Calculated properties

Calculations on the reaction InCH3(g) → InCH3* (adsorption of a growth species) on GaN(0001)-(2×2)-Ga_ad, clean surface (lateral cell area of 1.05 nm²) with HSE06-D3(BJ)//r²SCAN+rVV10 (remark: not checked against measurements) yield an adsorbate binding energy Eb (negative if bound) of -2.68 eV.

Calculations on AlMe3 adsorbed on amorphous SiO2 with 4.1 F per nm² (molecular adsorbate, areal density 0.69 nm⁻²) with ωB97M-V//r²SCAN+rVV10 (remark: not checked against measurements; one small patch, and a learned potential made the glass; the surface is metastable, as it has a lower form; at best metastable, as a reacted form is lower in r2SCAN+rVV10) yield an adsorption energy with respect to half a free trimethylaluminium dimer of -0.12 eV.

Calculations on N adsorbed on Cu(100) (N at 1.7 at./nm², strongest binding site) with rev-vdW-DF2 (remark: this method missed its lab check on pure metals) yield an adsorption energy for NH3(g) + * → N* + 3/2 H2(g) (negative if exothermic) of 1.33 eV.

With rev-vdW-DF2 on r²SCAN+rVV10 geometries, we obtain for one O2 molecule on free-standing pristine graphene (remark: r2SCAN+rVV10 missed its lab check on the few such cases measured) a physical adsorption energy (negative = energetically favorable) of -0.121 eV.

Calculations on AlMe2Cl adsorbed on hydroxylated monoclinic HfO2(-111), with 2.3 terminal OH and 2.3 bridging OH per nm² (molecular adsorbate, areal density 0.76 nm⁻²) with r²SCAN+rVV10 (remark: not checked against measurements) yield an adsorption energy relative to ½ [AlMe2Cl]2 of -1.73 eV.